First-principles data

Crystal; Method; Remark; log₁₀(compensating charge density/cm⁻³)
WSe2 grown at 650 °C (anion share 0.3) with Nb at a doping level of 10^18.5 cm⁻³; VASP (PBEsol with hybrid band edges); an upper limit; 12